DFT results

HfB2 [P6/mmm], H trapped at a vacancy of B, H next to 1 B
functional: r2SCAN meta-GGA
shortest H-B distance: 1.26 Å
distance of H from the nearest ideal B site (a vacated one): 0.66 Å